First-principles data

## NaAgAl2(CO3)2(OH)4 (C2/m)
HSE06 results
calculated band gap: 5.09 eV

## Li3VO4 (Pmn21), (110) surface
r2SCAN results
E_surf: 0.54 J/m2

## Pd5ZnI (P4/mmm), face: (0 0 1)
r2SCAN results
{001} Wulff area fraction: 45 %

## AgZnInTe3 (Cm), neutral tellurium vacancy
r²SCAN+rVV10 results
vacancy-induced change in total magnetic moment: 0.00 μ_B